First-principles data

neutral loss of CO on electron ionization of gaseous Mo(C6H6)(CO) (products: Mo(C6H6)⁺ + CO + 2 e⁻); B2GP-PLYP-D3(BJ)//ωB97X-D3(BJ) (remark: not checked against measurements); reaction threshold energy from thermochemistry at 0 K 8.10 eV
gas-phase ion-pair formation e⁻ + BuPO3H2 → nBu⁺ (rearranged) + PO(OH)2⁻ + e⁻, parent molecule: butylphosphonic acid; r²SCAN-D4//ωB97X-D3(BJ) (remark: not checked against measurements); reaction threshold energy from thermochemistry at 0 K 8.51 eV